First-principles data

methylated amorphous SiO2 (a model of SiOCH), with 2.8 Si-CH3 and 1.4 OH per nm², reaction C-H* + RuO4 → C-(RuO4·H)* at a full inhibitor layer of (dimethylamino)dimethyl(octyl)silane (bound by SiMe2(nOct)(NMe2) + H* → SiC10H23* + C2H7N; 0.7 per nm²), 1.45 nm² cell, gas at 10 Pa
functional: transition-state theory on r²SCAN+rVV10
remark: not checked against measurements; an unconfirmed saddle; one patch of a glass that a learned potential made; the slab may have a lower form; with estimated vibrations
base-10 logarithm of the Arrhenius A factor for reaction from the adsorbed precursor state in s⁻¹ at 250 °C: 11.8
log10 of the rate constant from the adsorbed state in s⁻¹ at 250 °C: 1.2

bare Ru(0001), reaction HfCp(OMe)3 → Hf(C5H5)(OMe)2* + OMe* (HfCp(OMe)3 = (cyclopentadienyl)trimethoxohafnium) at a full inhibitor layer of butanethiol (bound by BuSH → C4H9S* + ½ H2; 5.7 per nm²), 1.57 nm² cell, gas at 10 Pa
functional: transition-state theory on r²SCAN+rVV10
remark: not checked against measurements; a structure isn't fully relaxed; from a constrained structure, not a true saddle; with estimated vibrations
base-10 logarithm of the Arrhenius A factor for reaction from the adsorbed precursor state in s⁻¹ at 250 °C: 9.1
log10 of the rate constant from the adsorbed state in s⁻¹ at 250 °C: -56.7

W (110), bare, reaction Mo(NtBu)2(NMe2)2 → Mo(NtBu)(NMe2)2* + NtBu* (Mo(NtBu)2(NMe2)2 = bis(tert-butylimido)bis(dimethylamido)molybdenum) at a full inhibitor layer of acetic acid (bound by AcOH → C2H3O2* + ½ H2; 7.4 per nm²), less one molecule per cell,, 1.48 nm² cell, gas at 10 Pa
functional: transition-state theory on r²SCAN+rVV10
remark: not checked against measurements; a surface atom is drawn up, over an unknown barrier; from a constrained structure, not a true saddle; the inhibitors move aside, over an unknown barrier; with estimated vibrations
base-10 logarithm of the Arrhenius A factor for reaction from the adsorbed precursor state in s⁻¹ at 250 °C: 9.2
log10 of the rate constant from the adsorbed state in s⁻¹ at 250 °C: -73.9

amorphous Si3N4 with surface densities of 4.3 NH2 and 4.3 NH per nm², reaction [C5H9O2]* + MoO2Cl2 → Cl* + [C5H9O2]MoO2Cl at a full inhibitor layer of pivalic acid (bound by tBuCOOH + NH2* → C5H9O2* + NH3; 3.4 per nm²), less one molecule per cell,, 1.16 nm² cell, gas at 10 Pa
functional: transition-state theory on r²SCAN+rVV10
remark: not checked against measurements; from a constrained structure, not a true saddle; its edge-sharing tetrahedra may be unusually reactive; one patch of a glass that a learned potential made; the slab has a lower form; with estimated vibrations
base-10 logarithm of the Arrhenius A factor for reaction from the adsorbed precursor state in s⁻¹ at 400 °C: 13.2
log10 of the rate constant from the adsorbed state in s⁻¹ at 400 °C: 2.0

a-Al2O3 with a surface OH coverage of 7.2 per nm², reaction O-H* + MoOCl4 → O-MoOCl3* + HCl at a full inhibitor layer of butylphosphonic acid (bound by BuPO3H2 + OH* → PC4H10O3* + H2O; 5.4 per nm²), 1.11 nm² cell, gas at 10 Pa
functional: transition-state theory on r²SCAN+rVV10
remark: not checked against measurements; from a constrained structure, not a true saddle; one patch of a glass that a learned potential made; the reference layer relaxed to a lower form; the slab has a lower form; with estimated vibrations
base-10 logarithm of the Arrhenius A factor for reaction from the adsorbed precursor state in s⁻¹ at 400 °C: 12.3
log10 of the rate constant from the adsorbed state in s⁻¹ at 400 °C: -54.1

a-HfO2 with a surface OH coverage of 6.7 per nm², reaction [C5H7O2]* + Hf(OtBu)4 → OtBu* + [C5H7O2]Hf(OtBu)3* (Hf(OtBu)4 = tetrakis(tert-butoxo)hafnium) at a full inhibitor layer of acetylacetone (enol) (bound by Hacac + OH* → C5H7O2* + H2O; 3.3 per nm²), less one molecule per cell,, 1.19 nm² cell, gas at 10 Pa
functional: transition-state theory on r²SCAN+rVV10
remark: not checked against measurements; an unconfirmed saddle; crowded by its periodic images; one patch of a glass that a learned potential made; with estimated vibrations
base-10 logarithm of the Arrhenius A factor for reaction from the adsorbed precursor state in s⁻¹ at 250 °C: 8.8
log10 of the rate constant from the adsorbed state in s⁻¹ at 250 °C: -8.6